DFT results

antiperovskite SnMn3N (space group Pm-3m), (1 1 0) slab / r2SCAN meta-GGA / E_surf: 1.17 J/m²
tetragonal spinel NbZnLiO4, (2 1 0) slab / r2SCAN meta-GGA / E_surf: 0.99 J/m²
ZnInAlSe4 (space group I-4), (100) surface / r2SCAN+rVV10 / E_surf: 0.64 J/m²
copper magnesium oxide CuMgO2 (space group Cmme), (0 1 0) slab / r2SCAN+rVV10 (remark: may be polar) / E_surf: 1.37 J/m²
bismuth gallium fluoride Bi11GaF36 (space group C2), (1 1 1) slab / r2SCAN meta-GGA / E_surf: 0.48 J/m²
Ti13Co8Al9 intermetallic (space group R3m), (10-14) slab / r2SCAN meta-GGA / E_surf: 2.28 J/m²
Bi4As2S3 (space group P-3m1), (0001) surface / r2SCAN+rVV10 / E_surf: 0.15 J/m²
Hg5Te4S (space group R3m), (11-23) slab / r2SCAN meta-GGA / E_surf: 0.15 J/m²